Computed values

At the HSE06 on r2SCAN geometries level, an In atom (with a share of the trapped electrons; neighbours O at 2.13, 2.23, 2.25 and 2.27 Å; nearest metal Zn at 2.78 Å; 1.54 Å from the defect) at an O vacancy with one H 2.2 Å away (charge -1; as H on metal; the missing O was bonded to 2 In and 2 Ga; the metals nearest to the vacant site are In at 1.5 Å, Zn at 1.7 Å, In at 2.3 Å, Ga at 2.8 Å and Ga at 3.7 Å) in amorphous indium gallium zinc oxide with an atomic ratio of In:Ga:Zn = 4:2:3 (remark: such values missed their lab check, which had only other elements; a learned potential made the glass; metals trap two of the electrons, and in HSE06 such forms are almost never as stable as charge +1) shows an indium-115 quadrupolar coupling C_Q of 257 MHz and a quadrupolar asymmetry parameter ηQ of 0.13.
At the LAK on r2SCAN geometries level, an In atom (bonded to 5 O; 3.89 Å from the defect) at an O vacancy holding one H (charge -1; as H on metal; the missing O was bonded to 1 Ga and 2 Zn; nearest metals Ga at 1.6 Å, Zn at 1.7 Å, Zn at 2.3 Å, Zn at 3.1 Å and Zn at 3.2 Å) in amorphous indium gallium zinc oxide with an atomic ratio of In:Ga:Zn = 1:1:4 (remark: such values missed their lab check, which had only other elements; a learned potential made the glass; metals trap two of the electrons, and in HSE06 such forms are almost never as stable as charge +1) shows an indium-115 quadrupolar coupling C_Q of 204 MHz.
At the LAK on r2SCAN geometries level, an In atom (neighbours O at 2.12, 2.13, 2.19, 2.28 and 2.35 Å; H at 1.90 Å; nearest metal In at 3.30 Å; 1.9 Å from the defect) at an O vacancy with one H 2.1 Å away (charge -1; as H on metal; the missing O was bonded to 3 In and 1 Zn; the metals nearest to the vacant site are In at 1.6 Å, In at 1.8 Å, Zn at 2.4 Å, In at 2.8 Å and In at 3.5 Å) in amorphous In-Ga-Zn oxide (In:Ga:Zn = 10:1:1) (remark: such values missed their lab check, which had only other elements; a learned potential made the glass; it may ionize in a larger cell; metals trap two of the electrons, and in HSE06 such forms are almost never as stable as charge +1) shows an indium-115 quadrupolar coupling C_Q of 67 MHz and a quadrupolar asymmetry parameter ηQ of 0.78.
According to r²SCAN, an In atom (bonded to 6 O; 3.74 Å from the defect) at an O vacancy (charge +2; the missing O was bonded to 2 In, 1 Ga and 1 Zn; nearest metals Zn at 2.3 Å, In at 2.5 Å, In at 2.7 Å, Ga at 2.9 Å and In at 3.1 Å) in amorphous indium gallium zinc oxide with an atomic ratio of In:Ga:Zn = 3:1:1 (remark: such values missed their lab check, which had only other elements; a learned potential made the glass) has an indium-115 quadrupolar coupling C_Q of 242 MHz and a quadrupolar asymmetry parameter ηQ of 0.16.